Within r2SCAN, Ga2AlNP2 (space group #156) (+2% (0001) biaxial strain) is found to have a ΔE vs. the undeformed cell of 8.895 meV/atom and a half-trace of the in-plane stress tensor (compression negative) of 4.055 GPa.
Sr8Sb3As (space group #38) was studied in PBEsol, where its V/N equals 35.0 Å^3/atom.
Within r2SCAN, Cu3Sn2 (space group #12) is found to have a formation energy from the elements of 0.17 eV atom⁻¹.
LaPd2Al (space group R-3m) was studied in HSE12s, where its density of states within about 0.2 eV of the Fermi energy equals 0.459 states/eV per atom and its ⟨vF⟩ equals 6.238 10⁵ m/s.